Computed values

crystal	case	functional	remark	initial-state Zn 1s core-level binding energy shift relative to the Zn average in the defect-free film [eV]	initial-state zinc 1s core-electron binding energy minus that of the same atom without the defect [eV]
amorphous Ga-Zn-O with Ga:Zn = 1:2	Zn atom (bonded to 4 O; 3.74 Å from the defect) at interstitial H (charge -1; as H on metal; nearest metals Zn at 1.7 Å, Ga at 1.7 Å, Zn at 2.7 Å, Zn at 3.0 Å and Zn at 3.1 Å)	r²SCAN	not checked against measurements; a learned potential made the glass; usually not the lowest form at this charge; without the cell's charged background, about 0.2 eV higher per unit of positive charge; with the core hole its sign may differ	0.14	-0.13